Cu2HgSnTe2S2 in C2 was studied in r2SCAN+rVV10, where its calculated density equals 6.33 g/cc, its energy relative to the most stable decomposition products equals 53 meV per atom and its cohesive energy equals 3.21 eV atom⁻¹. Within r2SCAN+rVV10, BaSrTa2O7 in Cmcm is found to have a weighted surface energy γ̄ (Wulff shape) of 1.04 J m-2, an area fraction of the dominant facet family in the Wulff shape of 41 %, an ECS flatness of 1.58, a sphericity Ψ of the equilibrium particle shape of 0.86 and an energy of formation for a particle 5 nanometres in size of -3.234 eV atom⁻¹. Ag$_{2}$CdSiSe$_{3}$S in Cm, no. 8 was studied in G0W0 with the Wannier-Mott model (from r2SCAN) (remark: estimated for the indirect exciton, with the direct one at 1.74 eV, and with the binding by the Wannier-Mott model), where its calculated E$_{g}$^opt (G0W0+BSE) equals 1.63 eV. Within HSE06, YSb$_{3}$Te$_{6}$ in R3m, no. 160 is found to have a calculated E$_{g}$^dir of 0.69 eV and a calculated band-gap energy (incl. SOC) of 0.21 eV. Within r2SCAN+U, La$_{15}$Cu$_{16}$SnO$_{48}$ in P1, no. 1 is found to have a maximum local magnetic moment of 0.82 μ_B and a magnetic polarization J of 0.01 T. Ir4Ge in Cmmm was studied in r2SCAN, where its formation energy per atom equals 0.2 eV atom⁻¹. SrTiSi$_{2}$O$_{7}$ in Cmcm, no. 63 was studied in derived from HSE06, and from the study of self-trapping (r2SCAN, with the carrier's self-interaction removed), with any spin-orbit correction, where its calculated energy gap, corrected for any spin-orbit coupling, minus the depth of the self-trapped electron state below the CBM equals 3.57 eV. Within r2SCAN, Sc$_{3}$ZrN$_{4}$ in Pm$\bar{3}$m, no. 221 is found to have a volume per atom of 12 A^3/atom. Within r2SCAN, the (011) surface of LiHf2N3 in Immm is found to have a surface energy per unit area of 1.4 J m-2. Within r2SCAN, Zr$_{6}$C$_{5}$ in C2/m, no. 12 is found to have a bulk modulus B$_{0}$ of 192 GPa. Within r2SCAN, MgCdZn$_{2}$S$_{4}$ in Pc, no. 7 is found to have an E$_{b}$ (hydrogenic donor) of 51.0 meV, a donor Bohr radius of 17.5 Å and a static relative permittivity ε$_{r}$ screening a point charge of 8.0. Within r2SCAN, SrAl$_{2}$S$_{4}$ in Cccm, no. 66 is found to have a calculated E$_{g}$^dir of 4.38 eV. Within r2SCAN+rVV10, a $\mathrm{Ag_{i}}$ center in Mg$_{2}$Sn$_{2}$As$_{3}$P in C2, no. 5 (remark: may include the filling of a band) is found to have an E$_{b}$ of one added Ag atom of -1.88 eV. Within r2SCAN, TbMn$_{4}$Si$_{2}$ in Cmmm, no. 65 is found to have a bulk modulus B$_{0}$ of 97 GPa. VCoPt$_{2}$ in P4/mmm, no. 123 was studied in r2SCAN, where its calculated density equals 15.06 g/cc, its energy relative to the most stable decomposition products equals 30 meV per atom, its cohesive energy equals 5.62 eV atom⁻¹ and its DOS(E$_{F}$) equals 0.69 per eV per atom. The (321) facet of CaMg$_{3}$Zn$_{12}$S$_{16}$ in I$\bar{4}$3m, no. 217 was studied in r2SCAN (remark: perhaps lowered by a distortion), where its surface energy per unit area equals 0.7 J m-2. Within HSE06, NbO(AsO4) in P4/n is found to have a calculated electronic band gap of 4.7 eV. Within r2SCAN, the (110) facet of Ca$_{23}$ZnSn$_{4}$O$_{32}$ in Cmmm, no. 65 is found to have a surface energy per unit area of 0.8 J m-2. Within r2SCAN, Zr$_{8}$TaV$_{15}$O$_{56}$ in R3, no. 146 is found to have a calculated density of 3.00 g/cc, an energy relative to the most stable decomposition products of 12 meV per atom and a cohesive energy of 6.44 eV atom⁻¹. Within r2SCAN, Cd$_{24}$Zn$_{7}$NiO$_{32}$ in Cm, no. 8 is found to have a volume per atom of 15 A^3/atom. Within r2SCAN, the (101) facet of MnGe$_{2}$ in I4/mcm, no. 140 is found to have a r2SCAN E$_{ads}$(H$_{2}$O, molecular) of -0.50 eV. Bi$_{7}$MoSb$_{24}$S$_{48}$ in Cm, no. 8 (anion: S) was studied in r2SCAN+rVV10, where its ΔE$_{hydrolysis}$ (to H$_{2}$S) equals 0.31 eV per H₂O. PbPdO$_{2}$ in Imma, no. 74 was studied in r2SCAN, where its net spin moment equals 0.0 Bohr magnetons per atom. Within HSE06, KTlSrNb$_{6}$Cl$_{18}$ in R3, no. 146 is found to have a formation energy per atom of -1.6 eV atom⁻¹. Within r2SCAN, from the Fermi surface, TiRh$_{2}$Cu in P4/mmm, no. 123 is found to have an average plasma frequency ω$_{p}$ of 4.01 eV. Within HSE06, 2H-AuAlO$_{2}$ is found to have a calculated electronic band gap of 1.8 eV. Within r2SCAN, 2H-CaGe$_{2}$ is found to have a bulk modulus B$_{0}$ of 57 GPa. The (001) facet of AgZn$_{2}$InTe$_{4}$ in I$\bar{4}$2m, no. 121 was studied in the study of adsorption in HSE06+D4 (starting from r2SCAN+rVV10's structures), where its adsorption energy of hydrogen from HSE06 with the D4 dispersion correction equals 1.39 eV. Within PBEsol, the (021) facet of Ca$_{7}$GeRu$_{16}$O$_{48}$ in Cm, no. 8 (remark: may be polar) is found to have a surface energy per unit area of 0.8 J m-2. Within r2SCAN, a neutral $\mathrm{Vac_{O}}$ center in Cu$_{2}$Mn$_{3}$O$_{8}$ in C2/m, no. 12 (O-rich) is found to have a defect formation energy of 2.9 eV. Within HSE06, Bi$_{7}$Ge$_{8}$NbTe$_{20}$ in Cm, no. 8 is found to have a calculated electronic band gap of 0.7 eV. Within r2SCAN, interstitial He in Na2Rh12Ge7 in P-6 is found to have an E$_{b}$ of one added He atom of -1.78 eV, an effective volume of one added helium atom of 5.8 Å3 and a total magnetic moment of the cell with one extra He atom relative to the pristine cell of 0.00 μ_B.